DFT results

compound; space group; case; method; remark; effective mass of electrons [mₑ]
MgGe3Cd2O6; P4mm, No. 99; at 3 GPa; LDA; -; 1.58
Al3P2As; Imm2, No. 44; -; PBEsol; doubtful; 0.31
B3P2As; Cm; -; PBEsol; -; 0.34
SnPtS4; P2/m; -2% biaxial strain in the (001) plane; PBE+D3(BJ); doubtful; 0.38
SrSnBr4; P4/nmm; at 3 GPa; r2SCAN+rVV10; -; 0.49
ordered Mg0.5Cd0.5WO4; P2, No. 3; -; TPSS; -; 2.39
Cu8O2SeS; F-43m; -3% biaxial strain in the (001) plane; PBEsol; -; 0.19
MoSeTe; P-6m2, No. 187; -; LDA; -; 0.72
ordered Ba0.5Sr0.5ZrO3; Amm2, No. 38; -; PBEsol; -; 0.54
ordered ZnGeAs0.5P1.5; C2, No. 5; at 1.5 GPa; PBE+D3; doubtful; 0.23
NaBiHf2O6 (sodium bismuth hafnium oxide); I-42m, No. 121; -; PBEsol; -; 0.46
ordered SnGe0.5Si1.5N4; Pm, No. 6; +2.25% biaxial (001) strain at constant perpendicular cell length; revPBE+D3(BJ); -; 0.31
ordered In0.5Ga0.5P0.75As0.25; Pm, No. 6; -; r²SCAN; -; 0.09
Sc2AlN3 (scandium aluminum nitride); R3, No. 146; -; PBEsol; -; 0.60
ordered Ga0.5Al0.5P; Cm, No. 8; -; LDA; doubtful; 0.33
α-Ge3N4; -; (10-10) in-plane biaxial strain of +1%; PBEsol; -; 0.25
MgGe3Zn2O6; P3m1; on the lattice of MgSn3Zn2O6; rVV10; -; 0.58
In5AlP6 (indium aluminum phosphide); P-4m2, No. 115; -; PBEsol; -; 0.08
Mg4Zn3O7 (magnesium zinc oxide); R-3m, No. 166; [0001] axis strained uniaxially by +2.25%; LDA; -; 0.28
HfSiO4; R-3m; -; vdW-DF; -; 0.88
GeSi3O8; P-4; +1.6% biaxial strain in the (001) plane; PBE; -; 1.06
ordered W0.25Mo0.75S2; Imm2, No. 44; +3% biaxial (010) strain at constant perpendicular cell length; PBE+D3(BJ); -; 0.60
ordered In0.2Al0.8N; R3m, No. 160; -; PBEsol; -; 0.28
Y2HfSiO7; Cm; -; LDA; -; 0.48